DFT results

Task: estimate the r2SCAN meta-GGA result for monoclinic Na₃LiN₁₂ (space group C2/m).
Answer: average distance d_avg from Li to the 6 nearest atoms 2.325 Å and average distance d_avg from Na to the 6 nearest atoms 2.449 Å

Task: estimate the DFT (PBEsol) result for orthorhombic NaLi₃Po₄Se₄S₄ (space group C222).
Answer: average distance d_avg from Li to the 6 nearest atoms 2.843 Å

Q: What does DFT (PBEsol) give for monoclinic NaLi₃O₄ (space group C2/m)?
A: The average distance d_avg from Li to the 6 nearest atoms is 2.113 Å and the average distance d_avg from Na to the 6 nearest atoms is 2.311 Å.

Q: What does r2SCAN meta-GGA give for Cs2NaLiGe2F12 (space group C2)?
A: The average distance d_avg from Li to the 6 nearest atoms is 2.049 Å and the average distance d_avg from Na to the 6 nearest atoms is 2.265 Å.